DFT results

Task: estimate the HSE06+D3(BJ) result for C16H11ClO in P1, #1 (+2.25% uniaxial strain parallel to [010]).
Answer: theoretical smallest valence-to-conduction band gap at the same k-point 3.097 eV and hole effective mass mh* harmonically averaged over directions 3.042 m0

Q: What does r²SCAN+rVV10 give for C7H3F2As in P21/m, #11 (at 4 gigapascals)?
A: The hole effective mass mh* harmonically averaged over directions is 1.933 m0.

Q: What does rev-vdW-DF2 give for TiSn2S4Se2 in P-3m1?
A: The V/N is 23 Å³/atom.

Q: What does HSE give for chalcopyrite CdSiAs2 in I-42d (at 4 GPa)?
A: The theoretical smallest valence-to-conduction band gap at the same k-point is 1.690 eV.
When CdSiAs2 (chalcopyrite, I-42d) at ambient pressure is measured, the band gap is 1.55 eV.

Task: estimate the PET-OMat-S (machine-learned potential) result for NbAlMo6 in P4/mmm.
Answer: V/N 16 Å³/atom

Q: What does r²SCAN+rVV10 give for SnNiCuAg in Pmmm, #47?
A: The V/N is 15 Å³/atom.

Q: What does r²SCAN give for ZrHfGeO6 in I4mm, #107?
A: The V/N is 10 Å³/atom.

Task: estimate the r²SCAN result for WMo3Zr2O16 in P1, #1 (under biaxial strain of +1% in the (001) plane).
Answer: a-axis length 7.061 Å, lattice parameter b 7.067 Å, lattice parameter c 7.494 Å, mass per unit volume 5.191 g/cm^3, mean distance to the closest neighbouring atom 1.835 Å and minimum first-shell coordination distance d_min of W 1.716 Å

Task: estimate the PET-OMat-S+D3(BJ) (machine-learned potential) result for Cu2Ga2SSe3 in P1.
Answer: E_form -0.5 eV/atom

Q: What does r²SCAN give for Zr2N2Te in P63/mmc?
A: The theoretical band-gap energy is 0.0 eV.

Task: estimate the PET-MAD-S 1.6 (machine-learned potential) result for PdPt7 in Fm-3m, #225 (under biaxial strain of +0.75% in the (001) plane).
Answer: energy relative to the unstrained structure 0.497 meV/atom and ⟨σ∥⟩ (tension positive) 0.678 GPa

Task: estimate the HSE result for Pb3SnSSe3 in I4mm, #107.
Answer: theoretical smallest valence-to-conduction band gap at the same k-point 0.165 eV and 50th-percentile optical transition energy 2.836 eV

Q: What does r²SCAN give for Sc4SnAsTe2 in P2/m?
A: The V/N is 24 Å³/atom.

Task: estimate the PET-MAD-S 1.6 (machine-learned potential) result for Zr4C2AsSe in P-6m2.
Answer: K0 147 GPa

Q: What does EAM (force field) give for L12 Pd3Fe in Pm-3m, #221?
A: The V/N is 14 Å³/atom.

Q: What does HSEsol give for D022 Al3V?
A: The theoretical band-gap energy is 0.0 eV.